Computed values

MACE-MPA-0 (machine-learned potential) run on FeNiB (Fmmm) finished: average volume per atom = 8.9 Å³/atom
HSE06@PBE run on K4BeP2 (R-3m) finished: computed bandgap = 1.76 eV
GGA-PBE run on Ca2CuO2Br2, two-dimensional crystal, biaxially strained in plane by +2.4% finished: work function = 5.77 eV
optB88-vdW run on WMoP2I2 (Pmc21), P = 2 GPa finished: DOS within ~0.4 eV of EF = 0.598 states/eV per atom